Calculated properties

Cs3AcF6 (P21/c) was studied in r²SCAN, where its volume equals 26.3 Å³ per atom.
TiTaCu (P4/nmm) was studied in r²SCAN, where its volume equals 15.5 Å³ per atom.